Computed values

r²SCAN run on KInTe2 [I4/mcm] finished: mass density = 4.82 g/cm³, decomposition energy ΔE_d (compound minus competing phases) = -74 meV per atom, cohesive energy of the solid = 2.84 eV/atom
r²SCAN run on Sc2SnO [Pnma] finished: mass density = 4.79 g/cm³, decomposition energy ΔE_d (compound minus competing phases) = 94 meV per atom, cohesive energy of the solid = 5.48 eV/atom, DOS at the Fermi level = 0.30 per eV per atom
HSE run on CsO3 [P21/c] finished: average volume per atom = 22 Å3/atom
r²SCAN run on BiZrO4 [P2/c] finished: formation enthalpy = -2.3 eV/atom
Boltzmann equation in r2SCAN, with Na's mass set to 54.9 run on ilmenite NaSbO3, temperature: 300, mass of: Na, mass: 54.9 finished: wave-like tunneling fraction of the lattice thermal conductivity at 300 K from the Boltzmann transport equation in r2SCAN with the mass of one element altered = 2.85 %, r2SCAN BTE 4ph share of heat-carrying phonon scattering at T = 300 K with mass substitution on one element = 10.2 %, κ-weighted median phonon MFP at 300 K with mass substitution on one element (Boltzmann transport, r2SCAN meta-GGA) = 43.0 nm, κ_ph,a (300 K, r2SCAN BTE, modified mass for one atomic species) = 9.50 W/mK, κ_L along b at 300 K (r2SCAN, phonon BTE, modified mass for one element) = 9.50 W/mK, r²SCAN Boltzmann transport lattice thermal conductivity κ_lat along c at 300 K with an artificial mass for one element = 3.14 W/mK
HSE run on YMoN3 [C2/c] finished: electron complexity factor (HSE06) = 2.3, HSE06 electron effective mass along the lightest direction = 1.02 mₑ, HSE06 electron effective mass along the heaviest direction = 3.34 mₑ, HSE06 minimum direct CB1–CB2 splitting near the CBM = 0.00 eV, assured HSE06 conduction-band complexity factor = 2, assured electron DOS mass m_de calculated with the HSE06 hybrid functional = 2.23 mₑ
r²SCAN run on La4GeSe3 [I4/mmm] finished: net magnetization = 0.0 μB/atom
r2SCAN+U run on Li2VF4 [Imma] finished: formation enthalpy = -3.1 eV/atom